Cs$_2$RbHgF$_6$ (Fm$\bar{3}$m) / r²SCAN / calculated VBM–CBM gap 0.00 eV
Ba4ErRu3O12 (Cm) / r²SCAN / electron effective mass m* 7.50 m₀